DFT results

r²SCAN+rVV10 run on bare (0001) face of ruthenium, reaction HfCpCl3 → C5H4Cl3Hf* + H* (by C-H scission; HfCpCl3 = trichloro(cyclopentadienyl)hafnium) at a full inhibitor layer of acetic acid (bound by AcOH → C2H3O2* + ½ H2; 7.6 per nm²), less one molecule per cell,, cell footprint 1.57 nm² finished: transition-state Bader charge of the reacting C atom = -0.28 e, transition-state Bader charge of the reacting H atom = -0.01 e